Calculated properties

## Ru(0001), with a quarter layer of O in hcp hollows (2×2) versus amorphous SiO2 with 4.1 OH per nm², initial uptake of HfCl4 with no inhibitor, precursor at 10 Pa
transition-state theory on rev-vdW-DF2//r2SCAN+rVV10 (no better than guessing on published processes) results
remark: this method missed its lab check on sticking probabilities; first steps on ideal surfaces, not a film's selectivity; one patch of a glass that a learned potential made; the slab has a lower form; this approach missed its lab check on selectivity; uptake on O-covered Ru may be too high
log10 of the uptake rate on O-covered Ru over that on SiO2 (150 °C): 0.1
log10 of the uptake rate on O-covered Ru over that on SiO2 (250 °C): 0.4
log10 of the uptake rate on O-covered Ru over that on SiO2 (350 °C): 1.0